We ran DFT-r2SCAN on a (131)-oriented surface of orthorhombic CoNiPt [Cmcm] and found that its E_surf is 1.85 J/m2. When R-niobia is calculated with DFT-r2SCAN, the magnetic moment is 0.00 Bohr magnetons per atom. When Ruddlesden-Popper dicalcium manganate [I4_1/acd] is calculated with r²SCAN+U, the magnetic moment is 0.00 Bohr magnetons per atom. We ran r²SCAN+rVV10 on cubic CaY7Bi2Se6 [Fm-3m] and found that its lowest of the three principal plasma energies is 3.99 eV, its intermediate-to-maximum principal plasma frequency ratio is 1, its solar absorptance of a flat surface is 52 %, its luminous transmittance in daylight (200 nm film) is 4 %, its plasmonic quality factor −ε1/ε2 at 555 nm is 0.00 and its power reflection coefficient at 555 nm is 14 %. When Li2HgGeTe4 [I-42m] (temperature: 600, bands: hse06, carriers: electrons, doping: 19) is calculated with strained cells' levels (r²SCAN, without spin-orbit coupling), the conduction-band deformation potential is 2.2 eV. We ran r²SCAN, static, by perturbation theory on InAsS3 [Cmc21] and found that its maximum static SHG coefficient for parallel polarizations is 44.37 pm/V and its powder average of the second-order non-linear coefficient d at zero frequency is 27.87 pm/V. When triclinic Sn7Te3S10Cl8 [P1] is calculated with r²SCAN+rVV10, the shear modulus is 8 GPa and the Young's modulus of elasticity is 22 GPa. We ran r²SCAN, from the elastic constants on rhombohedral Mg2MnTi3O8 [R3m] and found that its longitudinal elastic wave velocity of the polycrystalline aggregate is 8.03 km/s, its vt (polycrystal) is 4.08 km/s and its Debye characteristic temperature from elastic data is 610 K. We ran r²SCAN+rVV10 on a (001)-oriented surface of monoclinic Cu2Ga4Te7 [C2] and found that its ionisation energy is 5.04 eV. When orthorhombic CuCdPt2O6 [Cmmm] is calculated with r²SCAN+rVV10, the average volume per atom is 11.3 A^3/atom. When triclinic CaMg5Ta2O2N6 [P1] is calculated with DFT-r2SCAN, the mass per unit volume is 6.21 g/cm³, the decomposition energy ΔEd (compound minus competing phases) is 62 meV atom⁻¹ and the energy of cohesion is 5.51 eV per atom. When a (010)-oriented surface of triclinic ordered AuSbTe0.5Se0.5 [P-1] is calculated with r²SCAN+rVV10, the E_surf is 0.35 J/m2. We ran r²SCAN's bands fitted to HSE06's (with spin-orbit coupling) on monoclinic zinc diarsenide [P2_1/c] and found that its SOC-included HSE06 gap of the input bands is 0.91 eV. We ran DFT-r2SCAN on Zr2CN [C2/m] and found that its bulk modulus K is 247 GPa. When the (10-13) surface of CoAl3 [P63/mmc] (no spin) is calculated with DFT-r2SCAN, the work function is 4.40 eV. When monoclinic arsenic(III) selenide [C2/m] is calculated with DFT-r2SCAN, the r2SCAN electron-phonon coupling constant λ at a doping of 0.1 holes per atom is 0.53, the Allen–Dynes log-average phonon frequency (0.1 holes/atom, r2SCAN) is 8.7 meV, the anisotropic Tc at a doping of 0.1 holes per atom (r2SCAN) is 1.5 K and the superconducting Tc at 0.1 holes/atom (r2SCAN) is 1.3 K.